{"compound": "Ge7Si9", "space_group": "Pm", "method": "r²SCAN", "electron density of states mass [m_e]": 0.67, "effective density of conduction states at 300 K [per cm³]": 1.4e+19, "distance to the next conduction band [eV]": 0.06, "hole mass [m_e]": 0.27, "hole density of states mass [m_e]": 0.57, "effective density of valence states at 300 K [per cm³]": 1.1e+19}
{"compound": "Na2UTiN4", "space_group": "P2/m", "method": "r²SCAN", "electron density of states mass [m_e]": 1.8, "effective density of conduction states at 300 K [per cm³]": 6.2e+19, "distance to the next conduction band [eV]": 0.60, "hole mass [m_e]": 1.1, "hole density of states mass [m_e]": 1.4, "effective density of valence states at 300 K [per cm³]": 4e+19}